Computed values

r²SCAN run on RhTe–O-terminated diamond(110) interface finished: areal energy density of the interface = 2.06 J/m^2
r²SCAN run on RhGa–GaAs(001) interface finished: areal energy density of the interface = 0.95 J/m^2
r²SCAN run on ErH2–diamond(001) interface finished: areal energy density of the interface = 2.60 J/m^2
r²SCAN run on ZrRuSi–CdZnTe2(001) interface finished: areal energy density of the interface = 0.66 J/m^2
r²SCAN run on Lu–3C-SiC(110) interface finished: areal energy density of the interface = 0.79 J/m^2
r²SCAN run on YCu2–3C-SiC(110) interface finished: areal energy density of the interface = 1.59 J/m^2
r²SCAN run on LaRh2–AlSb(110) interface finished: areal energy density of the interface = -0.02 J/m^2
r²SCAN run on NiB–3C-SiC(110) interface finished: areal energy density of the interface = 2.13 J/m^2
r²SCAN run on PtPb4 on 6H-SiC(000-1) finished: areal energy density of the interface = 1.46 J/m^2
r²SCAN run on W2B–α-Ga2O3(0001) interface finished: areal energy density of the interface = 2.20 J/m^2
r²SCAN run on VRh3–β-Ga2O3(100) interface finished: areal energy density of the interface = 2.43 J/m^2
r²SCAN run on Mo2C–InGaAs2(110) interface finished: areal energy density of the interface = 1.51 J/m^2